With r2SCAN+rVV10, we obtain for ZnGeSb2 (P21/m) a V/N of 28.2 Å³ per atom.